First-principles data

Calculations on holes in AgIn(SeO4)2 [C2/m] with HSE06 + SOC (remark: The holes are so heavy that they may hop rather than move in bands, which the calculation assumes) yield an absolute Seebeck coefficient S(T = 900 K) at doping level N = 1e+18 cm⁻³ of 807 μV K⁻¹, an absolute Seebeck coefficient S(T = 900 K) at doping level N = 1e+19 cm⁻³ of 609 μV K⁻¹, an absolute Seebeck coefficient S(T = 900 K) at doping level N = 1e+20 cm⁻³ of 410 μV K⁻¹ and an absolute Seebeck coefficient S(T = 900 K) at doping level N = 1e+21 cm⁻³ of 208 μV K⁻¹.
Calculations on holes in stannite Cu2CdSiTe4 [I-42m] with r2SCAN + SOC (remark: The undoped crystal's own electrons and holes change the coefficient by 10 μV/K or more up to 10¹⁸ per cm³ at 600 K and up to 10¹⁹ at 900 K, and the second set's often at heavier doping and lower temperature too. Those values hang on the gap, and on giving electrons and holes the same relaxation time. r2SCAN usually makes a gap too narrow. HSE06 gives these bands a gap of 1.10 eV) yield an absolute Seebeck coefficient S(T = 900 K) at doping level N = 1e+18 cm⁻³ of 38 μV K⁻¹, an absolute Seebeck coefficient S(T = 900 K) at doping level N = 1e+19 cm⁻³ of 382 μV K⁻¹, an absolute Seebeck coefficient S(T = 900 K) at doping level N = 1e+20 cm⁻³ of 230 μV K⁻¹ and an absolute Seebeck coefficient S(T = 900 K) at doping level N = 1e+21 cm⁻³ of 103 μV K⁻¹.
With r2SCAN + SOC, we obtain for mobile electrons in ZrSrO3 [No. 62] an absolute Seebeck coefficient S(T = 900 K) at doping level N = 1e+18 cm⁻³ of -723 μV K⁻¹, an absolute Seebeck coefficient S(T = 900 K) at doping level N = 1e+19 cm⁻³ of -525 μV K⁻¹, an absolute Seebeck coefficient S(T = 900 K) at doping level N = 1e+20 cm⁻³ of -331 μV K⁻¹ and an absolute Seebeck coefficient S(T = 900 K) at doping level N = 1e+21 cm⁻³ of -158 μV K⁻¹.
Calculations on p-type transport in orthorhombic BaSi2 with HSE06 + SOC yield an absolute Seebeck coefficient S(T = 900 K) at doping level N = 1e+18 cm⁻³ of 652 μV K⁻¹, an absolute Seebeck coefficient S(T = 900 K) at doping level N = 1e+19 cm⁻³ of 465 μV K⁻¹, an absolute Seebeck coefficient S(T = 900 K) at doping level N = 1e+20 cm⁻³ of 273 μV K⁻¹ and an absolute Seebeck coefficient S(T = 900 K) at doping level N = 1e+21 cm⁻³ of 106 μV K⁻¹.
Calculations on mobile electrons in Pd4Ti2HfAs4 [No. 6] with HSE06 + SOC yield an absolute Seebeck coefficient S(T = 900 K) at doping level N = 1e+18 cm⁻³ of 10 μV K⁻¹, an absolute Seebeck coefficient S(T = 900 K) at doping level N = 1e+19 cm⁻³ of 10 μV K⁻¹, an absolute Seebeck coefficient S(T = 900 K) at doping level N = 1e+20 cm⁻³ of 4 μV K⁻¹ and an absolute Seebeck coefficient S(T = 900 K) at doping level N = 1e+21 cm⁻³ of -30 μV K⁻¹.
Calculations on electrons in Mg3Hf2TiN6 [C2/m] with r2SCAN + SOC (remark: The undoped crystal's own electrons and holes change the coefficient by 10 μV/K or more up to 10¹⁸ per cm³ at 900 K, and the second set's often at heavier doping and lower temperature too. Those values hang on the gap, and on giving electrons and holes the same relaxation time. r2SCAN usually makes a gap too narrow. HSE06 gives these bands a gap of 1.73 eV) yield an absolute Seebeck coefficient S(T = 900 K) at doping level N = 1e+18 cm⁻³ of -632 μV K⁻¹, an absolute Seebeck coefficient S(T = 900 K) at doping level N = 1e+19 cm⁻³ of -472 μV K⁻¹, an absolute Seebeck coefficient S(T = 900 K) at doping level N = 1e+20 cm⁻³ of -279 μV K⁻¹ and an absolute Seebeck coefficient S(T = 900 K) at doping level N = 1e+21 cm⁻³ of -107 μV K⁻¹.
With r2SCAN + SOC, we obtain for p-type transport in Sc2O5Se [No. 14] (remark: The holes are so heavy that they may hop rather than move in bands, which the calculation assumes) an absolute Seebeck coefficient S(T = 900 K) at doping level N = 1e+18 cm⁻³ of 836 μV K⁻¹, an absolute Seebeck coefficient S(T = 900 K) at doping level N = 1e+19 cm⁻³ of 638 μV K⁻¹, an absolute Seebeck coefficient S(T = 900 K) at doping level N = 1e+20 cm⁻³ of 440 μV K⁻¹ and an absolute Seebeck coefficient S(T = 900 K) at doping level N = 1e+21 cm⁻³ of 245 μV K⁻¹.
With HSE06 + SOC, we obtain for mobile electrons in BeP2 [No. 92] an absolute Seebeck coefficient S(T = 900 K) at doping level N = 1e+18 cm⁻³ of -663 μV K⁻¹, an absolute Seebeck coefficient S(T = 900 K) at doping level N = 1e+19 cm⁻³ of -465 μV K⁻¹, an absolute Seebeck coefficient S(T = 900 K) at doping level N = 1e+20 cm⁻³ of -269 μV K⁻¹ and an absolute Seebeck coefficient S(T = 900 K) at doping level N = 1e+21 cm⁻³ of -101 μV K⁻¹.
With r2SCAN + SOC, we obtain for holes in CuZn2AlS4 [I-42m] an absolute Seebeck coefficient S(T = 900 K) at doping level N = 1e+18 cm⁻³ of 816 μV K⁻¹, an absolute Seebeck coefficient S(T = 900 K) at doping level N = 1e+19 cm⁻³ of 618 μV K⁻¹, an absolute Seebeck coefficient S(T = 900 K) at doping level N = 1e+20 cm⁻³ of 421 μV K⁻¹ and an absolute Seebeck coefficient S(T = 900 K) at doping level N = 1e+21 cm⁻³ of 232 μV K⁻¹.
Calculations on p-type transport in InTeSe3 [No. 11] with HSE06 + SOC yield an absolute Seebeck coefficient S(T = 900 K) at doping level N = 1e+18 cm⁻³ of 13 μV K⁻¹, an absolute Seebeck coefficient S(T = 900 K) at doping level N = 1e+19 cm⁻³ of 13 μV K⁻¹, an absolute Seebeck coefficient S(T = 900 K) at doping level N = 1e+20 cm⁻³ of 17 μV K⁻¹ and an absolute Seebeck coefficient S(T = 900 K) at doping level N = 1e+21 cm⁻³ of 39 μV K⁻¹.
With HSE06 + SOC, we obtain for mobile electrons in K3CO3F [No. 167] an absolute Seebeck coefficient S(T = 900 K) at doping level N = 1e+18 cm⁻³ of -566 μV K⁻¹, an absolute Seebeck coefficient S(T = 900 K) at doping level N = 1e+19 cm⁻³ of -369 μV K⁻¹ and an absolute Seebeck coefficient S(T = 900 K) at doping level N = 1e+20 cm⁻³ of -182 μV K⁻¹.
Calculations on mobile electrons in Ru3Ti2As2 [No. 160] with HSE06 + SOC yield an absolute Seebeck coefficient S(T = 900 K) at doping level N = 1e+18 cm⁻³ of -365 μV K⁻¹, an absolute Seebeck coefficient S(T = 900 K) at doping level N = 1e+19 cm⁻³ of -511 μV K⁻¹, an absolute Seebeck coefficient S(T = 900 K) at doping level N = 1e+20 cm⁻³ of -326 μV K⁻¹ and an absolute Seebeck coefficient S(T = 900 K) at doping level N = 1e+21 cm⁻³ of -159 μV K⁻¹.